Calculated properties

Crystal & Space group & System & Functional & Remark & Result \\
\hline
PtCu3 & Pm-3m & (111) surface, 4.3 Å film & WC & doubtful & density of states N(E) averaged over approximately EF ± 0.2 eV 0.460 states/eV per atom \\
Ga3 Zr1 & I4/mmm & - & r2SCAN & - & density of states N(E) averaged over approximately EF ± 0.2 eV 0.265 states/eV per atom; average electron speed at the Fermi level 7.861 10⁵ m/s \\
titanium (Ti) & P6/mmm & (0001) facet, 6.5 Å thick & LDA & - & density of states N(E) averaged over approximately EF ± 0.2 eV 1.346 states/eV per atom \\
tin antimonide (SnSb) & - & film with its surfaces parallel to the (100) planes, approximately 15 Å thick & PBE & doubtful & density of states N(E) averaged over approximately EF ± 0.2 eV 0.434 states/eV per atom \\
Bi1 S2 Se2 V1 & Pm & 2D form, 2-layer stack & LDA & doubtful & density of states N(E) averaged over approximately EF ± 0.2 eV 0.276 states/eV per atom \\
Co1 Fe1 & - & film with its surfaces parallel to the (110) planes, t ≈ 8 Å, outermost Fe atoms replaced with Ti & PBE & - & density of states N(E) averaged over approximately EF ± 0.2 eV 0.729 states/eV per atom; spin polarisation near the Fermi level -16.99 %; maximum atom-resolved spin moment 2.665 μB \\
CsCl-type LiAg(110) & - & 8.8 Å thick & PBEsol & doubtful & density of states N(E) averaged over approximately EF ± 0.2 eV 0.318 states/eV per atom \\
1T-titanium diselenide & - & 2D form, 4-layer stack & r2SCAN & - & density of states N(E) averaged over approximately EF ± 0.2 eV 0.232 states/eV per atom \\
body-centered cubic tungsten(111) & - & 6.4 Å thick & PBE & - & density of states N(E) averaged over approximately EF ± 0.2 eV 0.924 states/eV per atom \\
Ge2 Si2 Ti1 W1(110) & F222 & 4.1 Å thick & rev-vdW-DF2 & - & density of states N(E) averaged over approximately EF ± 0.2 eV 0.343 states/eV per atom \\
Ge1 Ti1 Y1(100) & P4/nmm & 10.0 Å thick & PBEsol & - & density of states N(E) averaged over approximately EF ± 0.2 eV 1.292 states/eV per atom \\
Mg2Zn & C2/c & (001) surface, 7.5 Å film & LDA & - & density of states N(E) averaged over approximately EF ± 0.2 eV 0.421 states/eV per atom \\
zirconium nitride (ZrN) & P6_3/mmc & (10-10) facet, 5.5 Å thick & PBE & doubtful & density of states N(E) averaged over approximately EF ± 0.2 eV 0.401 states/eV per atom \\
FeB-type HfSi & Pnma & (100) surface, 6.8 Å film & PBE & - & density of states N(E) averaged over approximately EF ± 0.2 eV 0.434 states/eV per atom \\
NiAs-type PtSb & P63/mmc & - & PBE & - & density of states N(E) averaged over approximately EF ± 0.2 eV 0.477 states/eV per atom \\
hexagonal tantalum disilicide & - & - & PBEsol & - & density of states N(E) averaged over approximately EF ± 0.2 eV 0.370 states/eV per atom \\